LDA predicts that PtSn4 in Ccce has a density of states N(E) averaged over approximately E_F ± 0.4 eV of 0.390 states/eV per atom. MS2 gives a substitutional Y impurity at the Sc site in Sc3Al in P6_3/mmc (with 16.7% yttrium) a density of states N(E) averaged over approximately E_F ± 0.4 eV of 1.227 states/eV per atom. r2SCAN predicts that ThNi2Ge2 in I4/mmm (at a (001) biaxial strain of +0.75%, indices referred to the ordered structure's axes) has a density of states N(E) averaged over approximately E_F ± 0.4 eV of 0.635 states/eV per atom. PBEsol gives hcp Zn in P63/mmc a density of states N(E) averaged over approximately E_F ± 0.4 eV of 0.199 states/eV per atom. LDA predicts that C49 HfSi2 in Cmcm has a density of states N(E) averaged over approximately E_F ± 0.4 eV of 0.244 states/eV per atom. rev-vdW-DF2 gives a neutral N vacancy (site 1 of 3) in HfZrTiN3 in Imm2 (30-atom cell) a density of states N(E) averaged over approximately E_F ± 0.4 eV of 0.398 states/eV per atom. PBEsol gives Sr2NbPbO6 in P4/mmm a density of states N(E) averaged over approximately E_F ± 0.4 eV of 0.099 states/eV per atom. PBEsol gives Sn2Si3C4Ge in Cm a density of states N(E) averaged over approximately E_F ± 0.4 eV of 0.111 states/eV per atom. PBE gives a neutral vacant Ru site (site 3 of 4) in TaNb2Ru9 in P4/mmm (24-atom supercell) a density of states N(E) averaged over approximately E_F ± 0.4 eV of 1.162 states/eV per atom. r2SCAN+D3(BJ)-ATM predicts that a substitutional F impurity at the O site in IrO2 in P4_2/mnm (1 out of 16) has a density of states N(E) averaged over approximately E_F ± 0.4 eV of 0.451 states/eV per atom. optB86b-vdW predicts that a substitutional Pb impurity at the Mo site (next to 4 Mo and 8 Ru) in Mo3Ru5 in Pmm2 (+3% in-plane biaxial strain, (001)-oriented (hexagonal parent {10-10}), doping level 1 in 12) has a density of states N(E) averaged over approximately E_F ± 0.4 eV of 0.972 states/eV per atom. PBE gives ordered W0.75Mo0.25 in Cmmm a density of states N(E) averaged over approximately E_F ± 0.4 eV of 0.521 states/eV per atom. LDA gives Pd substituting for Cu (next to 2 Al, 5 Cu and 5 Ru) in Ru3Cu4Al3 in Pm (25% Pd) a density of states N(E) averaged over approximately E_F ± 0.4 eV of 0.637 states/eV per atom. PW91 predicts that a neutral Al vacancy in TiAl in P-6m2 (36-atom cell) has a density of states N(E) averaged over approximately E_F ± 0.4 eV of 1.122 states/eV per atom. LDA predicts that a substitutional Si impurity at the N site (next to 4 In and 2 Y) in YIn3N4 in Pm-3m (1 out of 16) has a density of states N(E) averaged over approximately E_F ± 0.4 eV of 0.154 states/eV per atom. PBE gives HfTaNb2N4 in P3m1 a density of states N(E) averaged over approximately E_F ± 0.4 eV of 0.237 states/eV per atom. PBE predicts that a substitutional Sb impurity at the W site (site 2 of 2) in NbW2MoSe8 in Pmm2 (1 out of 4) has a density of states N(E) averaged over approximately E_F ± 0.4 eV of 0.256 states/eV per atom. PBEsol predicts that a substitutional Ti impurity at the Ta site in TaWN2 in Pmm2 (1 out of 8) has a density of states N(E) averaged over approximately E_F ± 0.4 eV of 0.365 states/eV per atom. PBE predicts that LaPt5 in P6/mmm has a density of states N(E) averaged over approximately E_F ± 0.4 eV of 0.706 states/eV per atom. PBEsol gives Cu2GaBi in P-6m2 (remark: doubtful) a density of states N(E) averaged over approximately E_F ± 0.4 eV of 0.306 states/eV per atom. revPBE predicts that ZrTi3Si8 in Amm2 has a density of states N(E) averaged over approximately E_F ± 0.4 eV of 0.287 states/eV per atom. r2SCAN gives a neutral Co-on-Al antisite in TiCo4Al in F-43m (24-atom supercell) a density of states N(E) averaged over approximately E_F ± 0.4 eV of 0.918 states/eV per atom, a spin polarization near the Fermi level of -43.71 %, a M_tot per cell of 22.53 μB and a max. atomic spin moment m_s of 1.789 μB. LAK gives FeIrMn2 in Fm-3m a density of states N(E) averaged over approximately E_F ± 0.4 eV of 1.168 states/eV per atom, a spin polarization near the Fermi level of -24.10 % and a max. atomic spin moment m_s of 3.407 μB. r2SCAN predicts that a neutral vacant Si site (site 3 of 4) in TiPt3Si4 in Pm (32-atom supercell) has a density of states N(E) averaged over approximately E_F ± 0.4 eV of 0.458 states/eV per atom. r2SCAN+rVV10 gives a neutral Sn interstitial in NbSnS4 in P3m1 (24-atom cell) a density of states N(E) averaged over approximately E_F ± 0.4 eV of 0.292 states/eV per atom. PBEsol predicts that Hf5ZrCN5 in Cm has a density of states N(E) averaged over approximately E_F ± 0.4 eV of 0.271 states/eV per atom and a ΔH_mix relative to Hf6CN5 (C2/m) and Zr6CN5 (C2/m) of -4.489 meV per atom. PBE predicts that a substitutional Ni impurity at the Pd site in PdPb2 in I4/mcm (1 out of 8) has a density of states N(E) averaged over approximately E_F ± 0.4 eV of 0.501 states/eV per atom. LDA gives Pt2In3Sn in R3m a density of states N(E) averaged over approximately E_F ± 0.4 eV of 0.393 states/eV per atom. PBE predicts that a substitutional Ga impurity at the Al site in AlCu in R-3m (1 out of 16) has a density of states N(E) averaged over approximately E_F ± 0.4 eV of 0.310 states/eV per atom. r2SCAN predicts that Nb3CN2 in P-6m2 has a density of states N(E) averaged over approximately E_F ± 0.4 eV of 0.378 states/eV per atom. PBE predicts that GaAlNAs in P3m1 has a density of states N(E) averaged over approximately E_F ± 0.4 eV of 0.105 states/eV per atom. PBEsol gives LaAl2Ge2 in P-3m1 a density of states N(E) averaged over approximately E_F ± 0.4 eV of 0.357 states/eV per atom.